Simulation summary

GaCuFeCr (space group P4mm) was studied in LDA, where its density of states within about 0.4 eV of the Fermi energy equals 0.946 states/eV per atom and its largest local spin magnetic moment μ_spin equals 2.685 Bohr magnetons.